First-principles data

crystal & symmetry & system & functional & result \\
\hline
ZnIr$_2$Sn$_2$ & No. 164 & neutral C interstitial, 30-atom cell & r2SCAN-L & density of states within about 0.4 eV of the Fermi energy 0.305 states/eV per atom \\
RhP3 & Im-3 & neutral Ar interstitial, 32-atom cell & r2SCAN+SOC & density of states within about 0.4 eV of the Fermi energy 0.118 states/eV per atom \\
Mg$_3$Ge$_2$ & No. 127 & - & AM05 & density of states within about 0.4 eV of the Fermi energy 0.298 states/eV per atom \\
Si$_4$C & No. 44 & - & DFT-PBEsol & density of states within about 0.4 eV of the Fermi energy 0.095 states/eV per atom \\
Sn$_2$Si$_6$C$_7$Ge & No. 160 & - & DFT-PBEsol & density of states within about 0.4 eV of the Fermi energy 0.107 states/eV per atom \\
Mg$_7$Zn & No. 156 & neutral Mg-on-Zn antisite, 72-atom cell & DFT-PBEsol & density of states within about 0.4 eV of the Fermi energy 0.363 states/eV per atom \\
Zr$_2$Co$_{12}$P$_7$ & No. 174 & Te incorporated on the P sublattice (site 1 of 3), 1 in 14 & DFT-PBEsol & density of states within about 0.4 eV of the Fermi energy 0.746 states/eV per atom; net spin magnetisation per cell 5.837 μ_B; largest local spin magnetic moment μ$_{spin}$ 0.412 μ_B \\
MgLa2YO & P4/mmm & neutral Y-on-La antisite, 30-atom cell & HISS & density of states within about 0.4 eV of the Fermi energy 0.671 states/eV per atom \\
TaMnB$_4$ & No. 191 & neutral B vacancy, 48-atom cell & TM & density of states within about 0.4 eV of the Fermi energy 0.281 states/eV per atom; spin polarization around the Fermi energy -1.99 %; largest local spin magnetic moment μ$_{spin}$ 2.553 μ_B \\
Zr2NiGe2 & C2/m & - & hybrid DFT (HSE06) & density of states within about 0.4 eV of the Fermi energy 0.366 states/eV per atom \\
V$_6$RhCu & No. 200 & neutral C interstitial, 32-atom cell & DFT (r2SCAN) & density of states within about 0.4 eV of the Fermi energy 0.992 states/eV per atom \\
NbW$_3$S$_6$Se$_2$ & No. 187 & neutral Se vacancy, 36-atom cell & rVV10 & density of states within about 0.4 eV of the Fermi energy 0.232 states/eV per atom \\